{"formula": "antipolar Pbca phase of HfO2 with Si and Ti substituted on 3.12% and 3.12% of the cation sites, respectively", "case": "0 GPa, Hf30SiTiO64 quasirandom supercell, single configuration", "xc": "r2SCAN+rVV10", "mean q_B(Si) [e]": 3.27, "mean q_B(Hf) [e]": 2.73, "mean q_B(Ti) [e]": 2.35, "mean q_B(O) [e]": -1.37}